Computed values

Calculations on a Mn-on-Sc substitution (MnSc) in tetragonal Sc₂PtPd in P4/mmm (substituted fraction x = 1/16) with DFT-r2SCAN yield an average DOS within approximately ±0.4 eV of the Fermi level of 0.580 states/eV per atom, a DOS spin polarization near EF of -1.15 %, a net magnetic moment of the simulation cell (spin only) of 4.776 μ_B and a largest atomic spin magnetic moment of 4.406 μ_B.
Calculations on a neutral Cr-on-Sc antisite defect (CrSc) in orthorhombic Sc₂IrCrO₈ in Cmmm (periodic cell with 24 atoms) with r2SCAN-L (remark: doubtful) yield an average DOS within approximately ±0.4 eV of the Fermi level of 0.455 states/eV per atom, a DOS spin polarization near EF of 41.78 %, a net magnetic moment of the simulation cell (spin only) of 5.021 μ_B and a largest atomic spin magnetic moment of 2.076 μ_B.
Calculations on a neutral Ag vacancy in Pd4Ag in R-3m (35-atom cell) with HSE03 yield an average DOS within approximately ±0.4 eV of the Fermi level of 1.133 states/eV per atom.
With DFT-PBEsol, we obtain for a neutral Pd-on-Rh antisite (next to 2 Pd and 10 Rh) in Rh8Pd in I4/mmm (27-atom cell) an average DOS within approximately ±0.4 eV of the Fermi level of 1.486 states/eV per atom.
Calculations on a Te-on-I substitution (TeI) (3-fold site) in monoclinic Rb₂NbBr₂I₄ in C2/m (substituted fraction x = 1/16) with SG4 yield an average DOS within approximately ±0.4 eV of the Fermi level of 0.674 states/eV per atom.
Calculations on a Ga-on-Pt substitution (GaPt) in rhombohedral CoPtGe₄ in R-3m (substituted fraction x = 1/4) with DFT-HSE06 yield an average DOS within approximately ±0.4 eV of the Fermi level of 0.282 states/eV per atom.
Calculations on a neutral In vacancy (site 5 of 6) in In6GaTe4Se3 in Cm (42-atom cell) with HSE12s yield an average DOS within approximately ±0.4 eV of the Fermi level of 0.301 states/eV per atom.
With HISS, we obtain for a Sn-on-Ga substitution (SnGa) (4-fold site) in orthorhombic Ca₂AgGa₃Ge₄ in C222 (substituted fraction x = 1/9) an average DOS within approximately ±0.4 eV of the Fermi level of 0.227 states/eV per atom.
Calculations on orthorhombic TaPdTe₅ in Cmcm with HSE12 yield an average DOS within approximately ±0.4 eV of the Fermi level of 0.219 states/eV per atom.
With DFT-PBEsol, we obtain for a neutral vacancy on the Pd sublattice (VPd) (8-fold site) in rhombohedral MgTi₂Pd₄Zn in R-3m (periodic cell with 32 atoms) an average DOS within approximately ±0.4 eV of the Fermi level of 0.844 states/eV per atom.
Calculations on tetragonal Hf₂NbGe₂ in P4/mbm with mBEEF yield an average DOS within approximately ±0.4 eV of the Fermi level of 0.465 states/eV per atom.
Calculations on Li substituting for Fe in FeB in Cmcm (1 in 12) with DFT-PBEsol yield an average DOS within approximately ±0.4 eV of the Fermi level of 0.667 states/eV per atom, a DOS spin polarization near EF of -42.64 %, a net magnetic moment of the simulation cell (spin only) of 10.16 μ_B and a largest atomic spin magnetic moment of 1.271 μ_B.